First-principles data

## Ga2Ge7 (space group Pmma)
DFT-r2SCAN results
density: 5.47 g/cm3
decomposition energy ΔEd (compound minus competing phases): 45 meV/atom
energy of cohesion: 3.60 eV/atom
density of states at the Fermi energy: 0.11 per eV per atom

## B2InMoO6 (space group C2/c, No. 15)
DFT-r2SCAN results
max. AM spin splitting: 0.06 eV
mean altermagnetic band splitting: 0.017 eV
energy of the lowest non-altermagnetic order relative to the lowest altermagnetic order: 0.6 meV per magnetic atom

## tungsten diboride (WB2) (space group Cmcm, No. 63)
DFT-PBEsol results
density: 12.28 g/cm3
decomposition energy ΔEd (compound minus competing phases): 323 meV/atom
density of states at the Fermi energy: 0.18 per eV per atom
lab value: WB2 (hexagonal): density 12.75 g/cm³

## ScMoN2 (space group R-3m), no spin
DFT-r2SCAN results
heat of formation: -1.29 eV/atom

## HgSe (space group P42/mnm), (100) surface
r2SCAN+rVV10 results
E_vac − E_VBM: 5.52 eV
lab value: HgSe (F-43m): ionisation energy 5.8 eV (photoelectric threshold)

## BaO2Pd (space group Pnma, No. 62)
HSEsol results
magnetic moment per atom: 0.00 μ_B/atom

## CrO7Pt2 (space group P63mc, No. 186)
r2SCAN+rVV10 results
magnetic moment per atom: 0.00 μ_B/atom

## GaSi2V (space group P4/nmm, No. 129)
DFT-r2SCAN results
heat of formation: -0.24 eV/atom

## Al3Pt2Si (space group Cmc21, No. 36)
DFT-r2SCAN results
volume per atom: 16.2 A^3/atom

## ZrNbMn3Zn (space group P-3m1), double counting: fixed, bands: r2scan, kelvin: 600
r2SCAN+DMFT at 600 K with a fixed double counting results
relative DMFT spectral weight of the magnetic ions at the poorer gap edge (taken as 0 for no gap or a gap set by a wide band): 0.00 %

## Co2Au2Se5 (space group C2/m)
r2SCAN+rVV10 results
density: 8.09 g/cm3
decomposition energy ΔEd (compound minus competing phases): 115 meV/atom
energy of cohesion: 3.60 eV/atom
density of states at the Fermi energy: 0.42 per eV per atom

## magnesium tin nitride (MgSnN2) (space group Pna21, No. 33)
DFT-r2SCAN results
heat of formation: -0.50 eV/atom

## MoO7WZr (space group P21, No. 4)
r2SCAN+rVV10 results
volume per atom: 11.8 A^3/atom

## AlCrN5Sc3 (space group R3m, No. 160)
DFT-r2SCAN results
heat of formation: -1.73 eV/atom

## BaCu2S2 (space group Pnma, No. 62)
r2SCAN+rVV10 results
magnetic moment per atom: 0.00 μ_B/atom

## GeIn2PdTe5 (space group P63/mmc, No. 194)
r2SCAN+rVV10 results
remark: the magnetic order is undecided
magnetic moment per atom: 0.07 μ_B/atom